| Compound | Space group | Theory | Remark | Theoretical energy gap [eV] |
|---|---|---|---|---|
| Cr3Cu7 | C2/m | hybrid DFT (HSE06) | not the ground state | 0.00 |